Simulation summary

With SG4, we obtain for B_C (site 1 of 2) in C3Hf4Sb (P6_3/mmc) (1 in 18) (remark: doubtful) a D(E) averaged from about 0.4 eV below to about 0.4 eV above E_F of 0.319 states/eV per atom.

With DFT (PBEsol), we obtain for Cd substituting for Ga (site 1 of 2) in Cu11Ga3 (Pm) (1 in 6) a substitution energy of 0.78 eV.

Calculations on the (010) surface of CsK2Br3 (Immm) (3.4 Å film) with r2SCAN+D4 yield an ionization potential (IP) of 5.99 eV.

With DFT (PBEsol), we obtain for Si substituting for As (6-fold site) in a sheet of As2Se3 (6.25% Si) (remark: doubtful) a net spin magnetization integrated over the cell of 0.494 μ_B and a largest local spin magnetic moment μ_spin of 0.062 μ_B.

With HISS, we obtain for a (10-11)-oriented film of Ba2Sr7 (about 10 Å thick ({811} on the underlying cubic axes), with Eu for the outermost Sr) a theoretical energy band gap of 0.00 eV.

Calculations on Lu_In in GaInO4Zn (R3m) (1 in 4) with DFT (PBEsol) yield a cell length a of 3.332 Å, a lattice parameter c of 25.64 Å, a mean dopant-site bond length (CN = 6) of 2.230 Å and a ΔV_atom/V_atom of 0.630 %.

With HSE06 hybrid DFT, we obtain for the (0 1 0) surface plane of Sb2ScY (Pmmn) (12.0 Å film) a vacuum work function of 4.07 eV.

Calculations on Ta substituting for V in Y2VIr3 (R-3m) (1 in 4) with r2SCAN meta-GGA yield a substitution energy of -0.18 eV.